r2SCAN meta-GGA run on Ba2Cu3P4 [Ibam] finished: mean Bader atomic volume of barium = 24.6 Å^3, mean Bader atomic volume of copper = 13.4 Å^3, mean Bader atomic volume of phosphorus = 22.3 Å^3
r2SCAN meta-GGA run on AlRhY4 [F-43m] finished: mean Bader atomic volume of yttrium = 20.9 Å^3, mean Bader atomic volume of rhodium = 35.1 Å^3, mean Bader atomic volume of aluminum = 33.6 Å^3
r2SCAN+rVV10 run on C13H14ClN5 [P-1] finished: mean Bader atomic volume of carbon = 9.0 Å^3, mean Bader atomic volume of hydrogen = 5.8 Å^3, mean Bader atomic volume of nitrogen = 12.9 Å^3, mean Bader atomic volume of chlorine = 32.2 Å^3
r2SCAN meta-GGA run on NbCr3Ag2S8 [P2221] finished: mean Bader atomic volume of silver = 20.8 Å^3, mean Bader atomic volume of chromium = 10.0 Å^3, mean Bader atomic volume of niobium = 12.1 Å^3, mean Bader atomic volume of sulfur = 23.3 Å^3
r2SCAN+rVV10 run on Pb5Bi2Se2S6 [P-3m1] finished: mean Bader atomic volume of lead = 24.2 Å^3, mean Bader atomic volume of bismuth = 23.9 Å^3, mean Bader atomic volume of selenium = 33.6 Å^3, mean Bader atomic volume of sulfur = 27.7 Å^3
r2SCAN meta-GGA run on Ir3Ti2Hf [P4/mmm] finished: mean Bader atomic volume of hafnium = 12.8 Å^3, mean Bader atomic volume of titanium = 8.7 Å^3, mean Bader atomic volume of iridium = 21.1 Å^3
r2SCAN meta-GGA run on ScHf2Fe [Cmcm] finished: mean Bader atomic volume of scandium = 12.8 Å^3, mean Bader atomic volume of hafnium = 21.6 Å^3, mean Bader atomic volume of iron = 23.1 Å^3
r2SCAN meta-GGA run on In7Ni2Ca3 [Cmmm] finished: mean Bader atomic volume of calcium = 15.4 Å^3, mean Bader atomic volume of nickel = 19.1 Å^3, mean Bader atomic volume of indium = 29.2 Å^3
r2SCAN meta-GGA run on HgSnF6 [R-3] finished: mean Bader atomic volume of mercury = 18.2 Å^3, mean Bader atomic volume of tin = 9.3 Å^3, mean Bader atomic volume of fluorine = 15.6 Å^3
r2SCAN+rVV10 run on URa2S4 [Pbam] finished: mean Bader atomic volume of radium = 31.4 Å^3, mean Bader atomic volume of uranium = 20.6 Å^3, mean Bader atomic volume of sulfur = 33.1 Å^3
r2SCAN+rVV10 run on Ga2Au3Te4 [C2/c] finished: mean Bader atomic volume of gold = 25.4 Å^3, mean Bader atomic volume of gallium = 16.2 Å^3, mean Bader atomic volume of tellurium = 37.8 Å^3
r2SCAN meta-GGA run on Sc3RhSi3 [Pnma] finished: mean Bader atomic volume of scandium = 11.4 Å^3, mean Bader atomic volume of rhodium = 22.6 Å^3, mean Bader atomic volume of silicon = 20.9 Å^3
r2SCAN meta-GGA run on AlZn2CuSc4 [R-3m] finished: mean Bader atomic volume of scandium = 12.2 Å^3, mean Bader atomic volume of copper = 24.4 Å^3, mean Bader atomic volume of zinc = 23.7 Å^3, mean Bader atomic volume of aluminum = 25.9 Å^3
r2SCAN meta-GGA run on IrFe2Zr6 [Immm] finished: mean Bader atomic volume of zirconium = 17.2 Å^3, mean Bader atomic volume of iron = 19.5 Å^3, mean Bader atomic volume of iridium = 30.7 Å^3
r2SCAN meta-GGA run on Sc3TaIr4 [I4/mmm] finished: mean Bader atomic volume of scandium = 9.4 Å^3, mean Bader atomic volume of tantalum = 13.0 Å^3, mean Bader atomic volume of iridium = 22.8 Å^3
r2SCAN meta-GGA run on In5Rh6Ca [Cmmm] finished: mean Bader atomic volume of calcium = 11.2 Å^3, mean Bader atomic volume of rhodium = 18.9 Å^3, mean Bader atomic volume of indium = 15.5 Å^3
r2SCAN+rVV10 run on TaSe4Cl6 [P-1] finished: mean Bader atomic volume of tantalum = 10.8 Å^3, mean Bader atomic volume of selenium = 28.6 Å^3, mean Bader atomic volume of chlorine = 29.7 Å^3
r2SCAN meta-GGA run on GaNi3Ca2Ge4 [P-4m2] finished: mean Bader atomic volume of calcium = 13.1 Å^3, mean Bader atomic volume of nickel = 15.5 Å^3, mean Bader atomic volume of gallium = 16.4 Å^3, mean Bader atomic volume of germanium = 19.5 Å^3
r2SCAN+rVV10 run on SbTeI [C2/m] finished: mean Bader atomic volume of antimony = 25.8 Å^3, mean Bader atomic volume of tellurium = 37.5 Å^3, mean Bader atomic volume of iodine = 43.8 Å^3
r2SCAN+rVV10 run on AuRb3Cl6 [P21/c] finished: mean Bader atomic volume of rubidium = 27.8 Å^3, mean Bader atomic volume of gold = 19.3 Å^3, mean Bader atomic volume of chlorine = 32.8 Å^3
r2SCAN+rVV10 run on C13H13N3O6 [P-1] finished: mean Bader atomic volume of carbon = 8.4 Å^3, mean Bader atomic volume of hydrogen = 5.6 Å^3, mean Bader atomic volume of oxygen = 16.7 Å^3, mean Bader atomic volume of nitrogen = 9.3 Å^3
r2SCAN meta-GGA run on Co8V5 [R-3m] finished: mean Bader atomic volume of vanadium = 11.2 Å^3, mean Bader atomic volume of cobalt = 12.4 Å^3
r2SCAN+rVV10 run on SnBeAg2Se4 [I-4] finished: mean Bader atomic volume of silver = 22.9 Å^3, mean Bader atomic volume of beryllium = 2.4 Å^3, mean Bader atomic volume of tin = 21.1 Å^3, mean Bader atomic volume of selenium = 30.9 Å^3
r2SCAN+rVV10 run on Bi2NiSr [P4/nmm] finished: mean Bader atomic volume of strontium = 19.8 Å^3, mean Bader atomic volume of nickel = 16.6 Å^3, mean Bader atomic volume of bismuth = 36.1 Å^3